Relaxed structures from a DFT study of interstitial Si at the C core of the basal 90° Shockley partial in SiC (P63mc)

They can include metastable forms and reference structures, such as a clean host or a free molecule. Learned potentials proposed many of the starting structures, and made any amorphous part.

The defect in the dipole's cell (C448Si449, charge -2), relaxed in r2SCAN:
897
Lattice="19.5304 -20.1947 -1.4829 17.7455 20.1947 1.5496 0 0 12.3107" pbc="T T T"
Si 5.302 -2.244 -0.059
C 19.082 -17.973 0.017
Si 20.871 -17.346 0.013
C 20.967 -15.452 0.024
C 15.682 -15.425 0.026
Si 17.45 -14.805 0.027
Si 22.755 -14.824 0.025
C 17.495 -12.911 0.032
C 22.806 -12.92 0.036
Si 15.731 -12.281 0.031
Si 21.034 -12.287 0.035
Si 26.376 -12.31 0.048
C 10.429 -10.403 0.029
C 15.738 -10.402 0.035
C 21.053 -10.394 0.04
C 26.396 -10.398 0.049
Si 13.966 -9.785 0.033
Si 19.274 -9.765 0.039
Si 24.618 -9.744 0.046
C 8.653 -7.927 0.016
C 13.954 -7.907 0.037
C 19.261 -7.872 0.043
C 24.621 -7.832 0.048
Si 10.429 -7.338 0.037
Si 15.716 -7.277 0.039
Si 21.034 -7.233 0.046
C 15.683 -5.4 0.043
C 20.988 -5.346 0.049
C 31.811 -5.328 0.05
Si 6.939 -4.814 -0.01
Si 17.432 -4.745 0.048
Si 28.185 -4.559 0.048
C 7.009 -2.926 -0.041
C 33.73 -2.822 0.04
C 28.176 -2.592 0.042
Si 31.96 -2.148 0.039
C 15.425 -0.358 0.038
C 29.971 -7.834 0.054
Si 26.404 -7.171 0.051
C 10.431 -5.483 0.053
C 26.392 -5.257 0.052
Si 12.181 -4.836 0.051
Si 22.757 -4.69 0.051
C 12.168 -2.964 0.076
C 17.346 -2.856 0.05
C 22.643 -2.802 0.054
Si 10.425 -2.372 0.101
Si 15.573 -2.249 0.051
Si 20.828 -2.189 0.053
Si 26.221 -2.053 0.057
C 20.598 -0.307 0.054
C 25.792 -0.225 0.077
C 10.462 -0.503 0.292
C 7.758 -0.449 1.447
Si 4.662 0.295 1.443
Si 7.773 -7.316 1.549
C 7.785 -5.446 1.542
C 4.415 -2.864 1.496
Si 7.837 -2.338 1.519
Si 2.681 -2.216 1.497
C 2.861 -0.319 1.47
C 29.655 -0.187 1.548
C 4.886 2.185 1.479
Si 6.712 2.783 1.479
C 6.787 4.684 1.509
Si 8.595 5.29 1.543
C 8.621 7.215 1.545
C 12.2 9.758 1.549
Si 10.425 10.432 1.542
C 15.795 12.295 1.543
C 21.102 12.291 1.547
Si 17.578 12.923 1.542
Si 22.875 12.903 1.549
Si 12.238 12.968 1.538
C 17.636 14.816 1.533
C 22.912 14.785 1.537
Si 19.423 15.448 1.53
Si 14.091 15.479 1.531
C 19.534 17.345 1.512
Si 17.788 17.99 1.516
Si 18.224 -17.337 1.559
C 23.633 -15.469 1.563
C 18.318 -15.444 1.564
Si 14.823 -14.78 1.565
Si 20.095 -14.814 1.565
C 14.854 -12.894 1.57
C 20.146 -12.916 1.572
C 25.476 -12.941 1.583
Si 13.086 -12.273 1.568
Si 18.377 -12.288 1.572
Si 23.701 -12.291 1.578
C 13.088 -10.402 1.572
C 18.391 -10.4 1.577
C 23.724 -10.389 1.583
Si 11.314 -9.797 1.57
Si 16.617 -9.775 1.576
Si 21.942 -9.755 1.581
Si 27.289 -9.746 1.59
C 11.309 -7.929 1.575
C 16.603 -7.889 1.581
C 21.935 -7.855 1.585
C 27.298 -7.822 1.59
Si 13.073 -7.307 1.58
Si 18.367 -7.254 1.584
Si 23.714 -7.207 1.587
Si 29.079 -7.167 1.591
C 13.06 -5.439 1.589
C 18.324 -5.37 1.589
C 23.678 -5.314 1.59
C 29.095 -5.238 1.588
Si 9.551 -4.856 1.576
Si 14.814 -4.797 1.592
Si 20.082 -4.72 1.59
Si 30.923 -4.659 1.587
Si 25.457 -4.637 1.592
C 9.556 -2.994 1.599
C 14.782 -2.922 1.601
C 19.975 -2.831 1.594
C 31.002 -2.765 1.58
C 25.359 -2.748 1.595
Si 13.034 -2.37 1.61
Si 18.182 -2.216 1.598
Si 34.654 -2.191 1.576
Si 23.507 -2.148 1.595
Si 29.21 -2.026 1.575
C 13.12 -0.492 1.633
C 17.99 -0.33 1.597
C 23.204 -0.279 1.6
C 34.867 -0.297 1.566
Si 9.37 0.188 1.584
Si 16.204 0.284 1.611
Si 21.431 0.334 1.596
Si 36.652 0.328 1.562
Si 31.409 0.379 1.563
Si 26.648 0.516 1.623
C 10.324 1.987 1.595
C 15.951 2.178 1.597
C 21.25 2.229 1.588
C 31.582 2.275 1.57
C 26.425 2.388 1.587
Si 12.325 2.701 1.595
Si 17.715 2.825 1.591
Si 22.994 2.873 1.587
Si 33.344 2.878 1.571
Si 28.161 3.009 1.572
C 12.198 4.605 1.572
C 17.613 4.716 1.578
C 22.921 4.765 1.579
C 28.175 4.872 1.574
Si 14.009 5.291 1.574
Si 19.382 5.36 1.577
Si 24.669 5.429 1.578
Si 29.941 5.447 1.575
C 13.975 7.205 1.561
C 19.336 7.255 1.568
C 24.643 7.309 1.574
C 29.951 7.324 1.578
Si 12.192 7.843 1.559
Si 17.555 7.869 1.566
Si 22.872 7.899 1.57
Si 28.177 7.925 1.576
C 17.546 9.761 1.556
C 22.858 9.777 1.563
Si 15.771 10.393 1.553
Si 21.091 10.401 1.558
Si 26.399 10.396 1.57
Si 11.486 0.013 1.746
Si 5.272 -2.244 3.05
C 5.382 -0.345 3.035
Si 2.011 0.318 3.023
Si 7.136 0.259 3.041
C 7.557 2.137 3.037
C 2.205 2.21 3.034
Si 4.009 2.83 3.031
C 19.082 -17.974 3.097
Si 20.87 -17.347 3.096
C 20.967 -15.452 3.103
C 15.683 -15.425 3.103
Si 17.45 -14.805 3.104
Si 22.755 -14.823 3.106
C 17.496 -12.911 3.11
C 22.806 -12.919 3.115
Si 15.731 -12.281 3.109
Si 21.034 -12.287 3.113
Si 26.376 -12.31 3.128
C 10.428 -10.403 3.105
C 15.738 -10.401 3.114
C 21.053 -10.394 3.118
C 26.396 -10.397 3.128
Si 13.965 -9.783 3.114
Si 19.274 -9.765 3.118
Si 24.617 -9.744 3.123
C 8.653 -7.923 3.089
C 13.954 -7.906 3.121
C 19.261 -7.872 3.123
C 24.621 -7.832 3.126
C 29.971 -7.834 3.131
Si 10.425 -7.322 3.108
Si 15.716 -7.279 3.125
Si 21.033 -7.233 3.125
Si 26.404 -7.171 3.128
C 10.422 -5.459 3.115
C 15.684 -5.405 3.136
C 20.987 -5.346 3.13
C 26.392 -5.257 3.13
C 31.811 -5.328 3.127
Si 6.933 -4.806 3.079
Si 12.177 -4.824 3.127
Si 17.431 -4.746 3.134
Si 22.757 -4.69 3.131
Si 28.185 -4.559 3.125
C 12.158 -2.958 3.13
C 6.986 -2.922 3.063
C 17.347 -2.858 3.142
C 22.642 -2.802 3.134
C 33.731 -2.821 3.117
C 28.176 -2.592 3.119
Si 10.416 -2.356 3.123
Si 20.827 -2.19 3.136
Si 26.221 -2.053 3.134
Si 31.961 -2.148 3.116
C 10.345 -0.489 3.052
C 20.595 -0.308 3.139
C 32.246 -0.266 3.103
Si 18.809 0.311 3.145
Si 34.021 0.343 3.106
Si 24.039 0.361 3.14
Si 28.792 0.533 3.081
C 13.23 2.089 3.144
C 18.612 2.206 3.131
C 34.195 2.237 3.109
C 23.862 2.26 3.126
C 29.004 2.402 3.108
Si 9.429 2.712 3.137
Si 15.02 2.781 3.135
Si 20.366 2.847 3.127
Si 30.754 2.935 3.109
Si 25.574 2.956 3.125
C 9.479 4.624 3.094
C 14.919 4.675 3.116
C 20.276 4.737 3.117
C 25.544 4.833 3.118
C 30.808 4.818 3.113
Si 5.902 5.342 3.055
Si 11.289 5.254 3.115
Si 16.702 5.334 3.115
Si 22.035 5.382 3.116
Si 27.3 5.464 3.113
C 11.296 7.186 3.095
C 16.661 7.234 3.104
C 21.995 7.273 3.109
C 27.293 7.334 3.114
Si 14.872 7.845 3.102
Si 9.519 7.855 3.087
Si 20.22 7.882 3.106
Si 25.521 7.919 3.112
C 14.874 9.748 3.091
C 9.533 9.777 3.08
C 20.207 9.769 3.097
C 25.513 9.789 3.108
Si 13.098 10.401 3.086
Si 18.436 10.397 3.093
Si 23.742 10.401 3.101
C 13.122 12.312 3.078
C 18.455 12.294 3.083
C 23.745 12.281 3.091
Si 14.913 12.934 3.079
Si 20.232 12.919 3.084
C 14.97 14.828 3.071
C 20.283 14.809 3.072
Si 22.062 15.433 3.071
Si 16.767 15.457 3.069
C 16.882 17.354 3.058
Si 15.57 -2.253 3.162
C 15.433 -0.363 3.176
C 25.793 -0.225 3.154
Si 13.641 0.196 3.278
C 8.007 -0.393 4.499
Si 18.222 -17.336 4.637
C 23.629 -15.461 4.648
C 18.317 -15.443 4.642
Si 14.823 -14.78 4.642
Si 20.093 -14.812 4.643
C 14.853 -12.893 4.647
Si 13.086 -12.272 4.646
Si 18.377 -12.287 4.65
C 13.086 -10.401 4.65
Si 11.312 -9.793 4.644
C 11.305 -7.924 4.646
Si 7.777 -7.316 4.624
C 7.793 -5.449 4.614
C 4.397 -2.875 4.589
Si 7.868 -2.283 4.588
Si 2.668 -2.217 4.588
C 2.818 -0.319 4.58
C 34.866 -0.298 4.646
C 29.656 -0.187 4.625
Si 4.593 0.303 4.576
Si 36.65 0.328 4.644
Si 31.41 0.379 4.64
C 4.865 2.193 4.581
C 31.583 2.275 4.647
Si 6.694 2.799 4.595
Si 33.344 2.877 4.648
Si 28.161 3.009 4.649
C 12.191 4.592 4.649
C 6.779 4.695 4.603
Si 8.592 5.29 4.638
C 8.621 7.215 4.627
C 13.973 7.202 4.64
C 19.335 7.255 4.644
Si 12.191 7.841 4.634
Si 17.553 7.867 4.641
Si 22.872 7.9 4.647
C 12.199 9.757 4.624
C 17.546 9.76 4.631
C 22.859 9.779 4.64
Si 10.425 10.432 4.619
Si 15.77 10.392 4.627
Si 21.091 10.401 4.634
Si 26.4 10.399 4.646
C 15.794 12.295 4.618
C 21.102 12.291 4.625
Si 17.577 12.923 4.619
Si 22.875 12.904 4.627
Si 12.238 12.968 4.615
C 17.635 14.816 4.61
C 22.908 14.786 4.617
Si 19.422 15.448 4.609
Si 14.091 15.479 4.608
C 19.532 17.345 4.593
Si 17.785 17.989 4.595
C 17.967 19.886 4.582
C 20.145 -12.914 4.65
C 25.475 -12.936 4.666
Si 23.701 -12.288 4.657
C 18.391 -10.4 4.655
C 23.723 -10.387 4.661
Si 16.616 -9.774 4.656
Si 21.942 -9.754 4.659
Si 27.289 -9.745 4.668
C 16.602 -7.888 4.664
C 21.936 -7.854 4.663
C 27.298 -7.821 4.667
Si 13.066 -7.297 4.659
Si 18.366 -7.252 4.664
Si 23.715 -7.206 4.665
Si 29.079 -7.166 4.668
C 13.041 -5.427 4.672
C 18.322 -5.369 4.673
C 23.678 -5.314 4.668
C 29.095 -5.237 4.665
Si 9.554 -4.835 4.65
Si 14.789 -4.774 4.672
Si 20.08 -4.719 4.671
Si 30.923 -4.659 4.664
Si 25.458 -4.637 4.669
C 9.576 -2.96 4.665
C 14.714 -2.904 4.682
C 19.972 -2.83 4.678
C 31.002 -2.765 4.657
C 25.361 -2.748 4.673
Si 12.936 -2.264 4.694
Si 18.176 -2.213 4.686
Si 34.654 -2.191 4.655
Si 23.508 -2.148 4.673
Si 29.211 -2.026 4.652
C 12.765 -0.466 4.714
C 17.984 -0.328 4.697
C 23.206 -0.278 4.678
Si 9.859 0.179 4.732
Si 16.188 0.284 4.723
Si 21.434 0.335 4.676
Si 26.65 0.516 4.699
C 10.321 2.051 4.675
C 15.943 2.179 4.676
C 21.252 2.23 4.666
C 26.425 2.388 4.664
Si 12.225 2.639 4.677
Si 17.708 2.825 4.668
Si 22.996 2.874 4.664
C 17.611 4.716 4.654
C 22.921 4.766 4.656
C 28.175 4.872 4.651
Si 13.99 5.281 4.653
Si 19.38 5.36 4.653
Si 24.669 5.429 4.656
Si 29.941 5.447 4.653
C 24.643 7.309 4.651
C 29.951 7.324 4.656
Si 28.177 7.926 4.654
Si 7.236 0.241 6.027
Si 6.933 -4.825 6.143
C 6.994 -2.954 6.112
Si 5.29 -2.251 6.121
C 5.445 -0.35 6.093
Si 1.998 0.321 6.122
C 7.579 2.131 6.131
C 2.198 2.214 6.122
Si 4.002 2.839 6.124
Si 5.899 5.349 6.144
C 14.97 14.828 6.149
Si 16.766 15.457 6.148
C 16.881 17.354 6.138
C 19.077 -17.972 6.177
Si 20.864 -17.341 6.177
C 15.682 -15.425 6.181
C 20.964 -15.448 6.182
Si 17.449 -14.804 6.182
Si 22.751 -14.817 6.186
C 17.495 -12.91 6.187
C 22.804 -12.915 6.194
Si 15.73 -12.28 6.187
Si 21.032 -12.285 6.191
Si 26.378 -12.307 6.208
C 10.428 -10.403 6.181
C 15.736 -10.401 6.192
C 21.052 -10.393 6.196
C 26.396 -10.395 6.206
Si 13.963 -9.781 6.19
Si 19.274 -9.764 6.196
Si 24.618 -9.743 6.201
C 8.651 -7.929 6.165
C 13.95 -7.902 6.196
C 19.262 -7.871 6.201
C 24.621 -7.831 6.204
C 29.971 -7.832 6.209
Si 10.421 -7.325 6.18
Si 15.71 -7.269 6.202
Si 21.034 -7.233 6.203
Si 26.404 -7.17 6.206
C 10.412 -5.465 6.189
C 15.67 -5.392 6.213
C 20.988 -5.346 6.208
C 26.393 -5.256 6.207
C 31.811 -5.328 6.204
Si 12.152 -4.802 6.207
Si 17.418 -4.738 6.21
Si 22.757 -4.69 6.208
Si 28.186 -4.559 6.203
C 12.095 -2.922 6.229
C 17.315 -2.848 6.219
C 22.643 -2.802 6.212
C 33.731 -2.822 6.196
C 28.177 -2.592 6.197
Si 15.52 -2.231 6.221
Si 20.829 -2.188 6.214
Si 26.223 -2.053 6.212
Si 31.961 -2.148 6.193
C 20.601 -0.306 6.217
C 32.245 -0.266 6.181
C 25.796 -0.225 6.231
Si 13.429 0.225 6.23
Si 18.817 0.316 6.223
Si 34.019 0.343 6.185
Si 24.043 0.361 6.217
Si 28.794 0.534 6.157
C 13.222 2.128 6.213
C 18.614 2.211 6.206
C 34.194 2.237 6.187
C 23.863 2.261 6.204
C 29.004 2.402 6.185
Si 9.463 2.696 6.217
Si 15.005 2.786 6.205
Si 20.367 2.85 6.203
Si 30.754 2.935 6.187
Si 25.575 2.957 6.202
C 9.489 4.624 6.189
C 14.922 4.684 6.191
C 20.276 4.74 6.193
C 25.545 4.833 6.195
C 30.808 4.819 6.191
Si 11.297 5.265 6.184
Si 16.701 5.337 6.189
Si 22.036 5.383 6.193
Si 27.3 5.464 6.191
C 11.298 7.196 6.172
C 16.663 7.238 6.18
C 21.995 7.274 6.186
C 27.293 7.334 6.192
Si 9.521 7.859 6.166
Si 14.875 7.851 6.175
Si 20.22 7.882 6.182
Si 25.521 7.92 6.189
C 9.533 9.78 6.158
C 14.875 9.753 6.166
C 20.206 9.769 6.173
C 25.513 9.789 6.184
Si 13.098 10.403 6.162
Si 18.435 10.397 6.169
Si 23.743 10.401 6.177
C 13.122 12.313 6.155
C 18.453 12.293 6.16
C 23.747 12.282 6.168
Si 14.913 12.934 6.156
Si 20.229 12.917 6.161
C 20.278 14.805 6.152
Si 22.055 15.426 6.154
Si 10.331 -2.352 6.271
C 15.309 -0.347 6.254
C 9.771 -0.546 6.578
C 8.225 -0.546 7.353
Si 7.875 -2.377 7.639
Si 4.659 0.301 7.638
Si 18.219 -17.334 7.716
C 23.63 -15.46 7.722
C 18.315 -15.441 7.72
Si 14.822 -14.78 7.72
Si 20.091 -14.81 7.722
C 14.853 -12.894 7.725
C 20.144 -12.913 7.728
C 25.475 -12.936 7.743
Si 13.085 -12.273 7.723
Si 18.375 -12.286 7.728
Si 23.701 -12.287 7.735
C 13.085 -10.402 7.726
C 18.389 -10.399 7.732
C 23.723 -10.387 7.739
Si 11.312 -9.794 7.721
Si 16.615 -9.772 7.732
Si 21.942 -9.754 7.736
Si 27.289 -9.742 7.746
C 11.303 -7.925 7.722
C 16.601 -7.885 7.738
C 21.937 -7.854 7.74
C 27.298 -7.82 7.745
Si 7.77 -7.331 7.702
Si 13.062 -7.295 7.732
Si 18.365 -7.25 7.739
Si 23.715 -7.206 7.743
Si 29.08 -7.165 7.747
C 7.783 -5.471 7.691
C 13.032 -5.422 7.743
C 18.319 -5.365 7.745
C 23.679 -5.314 7.746
C 29.095 -5.237 7.743
Si 9.551 -4.888 7.744
Si 14.772 -4.76 7.746
Si 20.078 -4.718 7.746
Si 30.923 -4.658 7.742
Si 25.458 -4.637 7.747
C 4.412 -2.877 7.664
C 19.966 -2.827 7.75
C 31.002 -2.765 7.735
Si 2.682 -2.217 7.664
Si 34.651 -2.191 7.734
Si 23.51 -2.147 7.75
Si 29.211 -2.026 7.73
C 2.857 -0.318 7.655
C 34.86 -0.297 7.726
C 29.656 -0.187 7.702
Si 36.642 0.33 7.726
Si 31.409 0.379 7.718
C 4.881 2.195 7.658
C 15.946 2.191 7.744
C 21.253 2.232 7.742
C 31.582 2.275 7.725
C 26.425 2.388 7.742
Si 6.719 2.793 7.664
Si 12.3 2.751 7.744
Si 17.71 2.831 7.74
Si 22.996 2.875 7.741
Si 33.343 2.878 7.726
Si 28.161 3.009 7.727
C 6.787 4.695 7.683
C 12.227 4.656 7.728
C 17.614 4.721 7.73
C 22.922 4.767 7.733
C 28.175 4.872 7.729
Si 8.601 5.293 7.716
Si 14.014 5.314 7.726
Si 19.382 5.362 7.729
Si 24.67 5.43 7.733
Si 29.941 5.447 7.73
C 8.623 7.22 7.707
C 13.984 7.223 7.718
C 19.337 7.257 7.722
C 24.643 7.309 7.728
C 29.951 7.324 7.733
Si 12.196 7.849 7.71
Si 17.556 7.87 7.717
Si 22.872 7.899 7.724
Si 28.177 7.926 7.731
C 12.2 9.763 7.702
C 17.546 9.762 7.709
C 22.858 9.777 7.716
Si 10.425 10.435 7.697
Si 15.77 10.395 7.704
Si 21.089 10.399 7.712
Si 26.399 10.396 7.722
C 15.794 12.296 7.696
C 21.1 12.287 7.702
Si 17.577 12.923 7.697
Si 22.873 12.897 7.705
Si 12.238 12.969 7.693
C 17.634 14.815 7.689
C 22.906 14.775 7.694
Si 19.42 15.446 7.69
Si 14.091 15.479 7.686
C 19.527 17.342 7.68
Si 17.782 17.989 7.679
C 17.957 19.886 7.673
C 9.563 -3.057 7.792
C 14.676 -2.869 7.759
C 25.362 -2.748 7.75
Si 12.887 -2.266 7.773
Si 18.167 -2.207 7.751
C 12.584 -0.388 7.825
C 17.968 -0.322 7.756
C 23.211 -0.278 7.755
Si 16.163 0.295 7.757
Si 21.441 0.337 7.751
Si 26.65 0.517 7.779
C 10.49 2.097 7.763
Si 10.7 0.203 7.953
Si 7.478 0.213 8.999
C 5.585 -0.351 9.116
Si 20.866 -17.342 9.249
C 8.65 -7.933 9.246
Si 6.938 -4.835 9.224
C 7.01 -2.962 9.198
Si 5.32 -2.248 9.185
Si 2.008 0.323 9.185
Si 28.793 0.534 9.234
C 7.661 2.115 9.17
C 2.201 2.217 9.194
Si 4.007 2.841 9.189
Si 5.902 5.348 9.215
Si 9.523 7.865 9.243
C 9.533 9.784 9.236
C 14.877 9.759 9.245
Si 13.099 10.405 9.24
Si 18.435 10.397 9.247
C 13.122 12.315 9.233
C 18.453 12.293 9.238
C 23.742 12.272 9.246
Si 14.913 12.934 9.234
Si 20.23 12.916 9.239
C 14.969 14.828 9.227
C 20.281 14.804 9.229
Si 22.061 15.423 9.23
Si 16.765 15.457 9.227
C 16.877 17.353 9.218
C 19.078 -17.972 9.253
C 15.682 -15.425 9.259
C 20.964 -15.448 9.259
Si 17.449 -14.804 9.26
Si 22.752 -14.819 9.261
C 17.494 -12.91 9.265
C 22.804 -12.917 9.271
Si 15.73 -12.281 9.264
Si 21.032 -12.285 9.269
Si 26.378 -12.307 9.283
C 10.429 -10.403 9.26
C 15.736 -10.401 9.268
C 21.052 -10.393 9.274
C 26.397 -10.395 9.283
Si 13.964 -9.782 9.265
Si 19.274 -9.764 9.272
Si 24.618 -9.743 9.279
C 13.95 -7.903 9.269
C 19.262 -7.871 9.276
C 24.621 -7.831 9.281
C 29.971 -7.832 9.287
Si 10.425 -7.341 9.266
Si 15.71 -7.268 9.274
Si 21.034 -7.233 9.279
Si 26.405 -7.17 9.284
C 10.421 -5.489 9.281
C 15.669 -5.386 9.28
C 20.988 -5.346 9.282
C 26.393 -5.256 9.285
C 31.811 -5.328 9.283
Si 12.157 -4.818 9.287
Si 17.419 -4.737 9.282
Si 22.758 -4.69 9.284
Si 28.186 -4.559 9.281
C 12.107 -2.936 9.316
C 17.317 -2.846 9.287
C 22.643 -2.802 9.287
C 33.729 -2.822 9.274
C 28.177 -2.592 9.275
Si 15.528 -2.231 9.287
Si 20.829 -2.187 9.285
Si 26.223 -2.053 9.29
Si 31.959 -2.148 9.272
C 15.326 -0.345 9.291
C 20.602 -0.305 9.286
C 32.243 -0.266 9.26
C 25.795 -0.225 9.31
Si 13.51 0.264 9.3
Si 18.819 0.318 9.282
Si 34.016 0.344 9.264
Si 24.043 0.362 9.295
C 13.261 2.16 9.287
C 18.615 2.213 9.28
C 34.192 2.237 9.266
C 23.863 2.261 9.282
C 29.004 2.402 9.263
Si 9.54 2.694 9.272
Si 15.035 2.808 9.279
Si 20.368 2.851 9.279
Si 30.753 2.935 9.265
Si 25.575 2.957 9.28
C 9.513 4.626 9.261
C 14.937 4.701 9.268
C 20.277 4.741 9.271
C 25.545 4.833 9.273
C 30.808 4.818 9.268
Si 11.313 5.287 9.26
Si 16.712 5.346 9.267
Si 22.037 5.383 9.27
Si 27.3 5.464 9.268
C 11.302 7.209 9.252
C 16.668 7.244 9.259
C 21.996 7.274 9.264
C 27.294 7.334 9.269
Si 14.881 7.861 9.253
Si 20.221 7.882 9.26
Si 25.521 7.918 9.266
C 20.206 9.768 9.252
C 25.513 9.786 9.262
Si 23.74 10.395 9.255
Si 10.342 -2.387 9.357
C 9.956 -0.549 9.656
C 8.304 -0.533 10.451
C 4.416 -2.872 10.725
Si 7.91 -2.366 10.716
Si 2.686 -2.215 10.729
C 2.877 -0.317 10.7
Si 4.689 0.3 10.652
C 4.898 2.191 10.71
Si 6.738 2.775 10.701
C 6.796 4.682 10.745
C 17.963 19.887 10.744
Si 18.221 -17.335 10.792
C 23.634 -15.468 10.794
C 18.316 -15.442 10.798
Si 14.822 -14.78 10.798
Si 20.092 -14.812 10.799
C 14.853 -12.894 10.803
C 20.145 -12.914 10.806
C 25.476 -12.941 10.815
Si 13.086 -12.274 10.801
Si 18.376 -12.287 10.805
Si 23.701 -12.29 10.811
C 13.087 -10.403 10.804
C 18.39 -10.4 10.809
C 23.724 -10.389 10.816
Si 11.314 -9.799 10.802
Si 16.616 -9.773 10.807
Si 21.942 -9.754 10.814
Si 27.289 -9.744 10.824
C 11.307 -7.932 10.806
C 16.602 -7.887 10.81
C 21.936 -7.855 10.817
C 27.298 -7.821 10.823
Si 7.772 -7.328 10.782
Si 13.068 -7.304 10.809
Si 18.367 -7.252 10.814
Si 23.715 -7.206 10.82
Si 29.079 -7.166 10.825
C 7.789 -5.465 10.775
C 13.046 -5.435 10.817
C 18.322 -5.367 10.817
C 23.678 -5.314 10.823
C 29.095 -5.237 10.821
Si 9.561 -4.892 10.828
Si 14.787 -4.77 10.822
Si 20.081 -4.719 10.82
Si 30.923 -4.659 10.82
Si 25.458 -4.637 10.825
C 14.713 -2.88 10.832
C 19.973 -2.829 10.822
C 31.001 -2.765 10.813
C 25.361 -2.748 10.828
Si 12.94 -2.28 10.841
Si 18.179 -2.211 10.819
Si 34.653 -2.19 10.811
Si 23.508 -2.148 10.827
Si 29.21 -2.026 10.808
C 17.988 -0.325 10.815
C 23.207 -0.278 10.832
C 34.863 -0.297 10.802
C 29.654 -0.187 10.781
Si 16.203 0.295 10.807
Si 21.436 0.336 10.826
Si 36.647 0.33 10.799
Si 31.408 0.379 10.796
C 10.538 2.097 10.837
C 15.955 2.189 10.821
C 21.251 2.231 10.82
C 31.581 2.275 10.803
C 26.425 2.389 10.82
Si 12.328 2.769 10.819
Si 17.718 2.832 10.819
Si 22.995 2.875 10.819
Si 33.342 2.878 10.805
Si 28.161 3.009 10.805
C 12.241 4.665 10.806
C 17.617 4.722 10.809
C 22.921 4.766 10.811
C 28.175 4.872 10.806
Si 8.604 5.292 10.778
Si 14.024 5.322 10.803
Si 19.385 5.363 10.809
Si 24.67 5.429 10.811
Si 29.941 5.446 10.808
C 8.624 7.219 10.78
C 13.988 7.227 10.795
C 19.338 7.258 10.801
C 24.643 7.309 10.806
C 29.951 7.323 10.811
Si 12.198 7.851 10.79
Si 17.557 7.872 10.797
Si 22.872 7.898 10.803
Si 28.178 7.925 10.809
C 12.201 9.764 10.782
C 17.547 9.763 10.789
C 22.858 9.775 10.796
Si 10.426 10.436 10.775
Si 15.771 10.395 10.785
Si 21.089 10.398 10.79
Si 26.399 10.393 10.802
C 15.794 12.297 10.776
C 21.1 12.286 10.78
Si 17.578 12.923 10.775
Si 22.873 12.895 10.782
Si 12.238 12.969 10.771
C 17.635 14.815 10.767
C 22.909 14.772 10.771
Si 19.422 15.446 10.765
Si 14.091 15.479 10.765
C 19.53 17.342 10.751
Si 17.785 17.99 10.753
C 9.589 -3.055 10.884
C 12.745 -0.388 10.857
Si 26.648 0.517 10.858
Si 10.924 0.212 10.996
Si 7.352 0.226 12.085
C 5.513 -0.35 12.165
Si 2.022 0.32 12.247
C 7.637 2.116 12.238
C 32.244 -0.266 12.337
Si 13.659 0.242 12.338
Si 34.018 0.344 12.34
Si 28.791 0.533 12.313
C 2.207 2.213 12.263
C 34.193 2.237 12.343
C 29.003 2.402 12.341
Si 9.51 2.702 12.298
Si 4.014 2.83 12.254
Si 30.753 2.935 12.343
C 9.503 4.623 12.326
C 14.934 4.691 12.348
C 30.808 4.818 12.346
Si 5.904 5.341 12.283
Si 11.304 5.275 12.333
Si 16.713 5.342 12.348
Si 22.036 5.382 12.35
Si 27.3 5.464 12.346
C 11.3 7.198 12.33
C 16.666 7.241 12.338
C 21.996 7.273 12.343
C 27.294 7.334 12.347
Si 9.521 7.861 12.319
Si 14.878 7.855 12.335
Si 20.221 7.882 12.339
Si 25.521 7.918 12.345
C 9.534 9.781 12.313
C 14.876 9.755 12.326
C 20.207 9.769 12.331
C 25.513 9.787 12.341
Si 13.099 10.404 12.32
Si 18.436 10.397 12.327
Si 23.741 10.396 12.334
C 13.122 12.314 12.312
C 18.454 12.293 12.316
C 23.744 12.275 12.325
Si 14.913 12.934 12.313
Si 20.231 12.917 12.316
C 14.969 14.828 12.305
C 20.283 14.806 12.305
Si 22.062 15.427 12.302
Si 16.766 15.457 12.303
C 16.88 17.353 12.293
Si 18.814 0.313 12.363
Si 24.039 0.361 12.373
C 13.267 2.126 12.369
C 18.614 2.208 12.361
C 23.861 2.26 12.36
Si 15.048 2.802 12.366
Si 20.367 2.849 12.359
Si 25.574 2.957 12.358
C 20.276 4.739 12.35
C 25.544 4.833 12.351
C 17.973 19.887 13.814
